First-principles data

the transition state of the gas-phase ligand exchange W(CH3)6 + Zn(C2H5)2 → W(C2H5)(CH3)5 + Zn(C2H5)(CH3) (singlet path, step 2 of 2) was studied in ωB97X-D3(BJ), where its W-C distance (bond that the reaction breaks) equals 3.22 Å, its W-C Mayer bond order (bond that the reaction breaks) equals 0.16, its Zn-C distance (bond that the reaction breaks) equals 2.66 Å, its Zn-C Mayer bond order (bond that the reaction breaks) equals 0.10, its W-C distance (bond that the reaction forms) equals 2.23 Å and its W-C Mayer bond order (bond that the reaction forms) equals 1.01.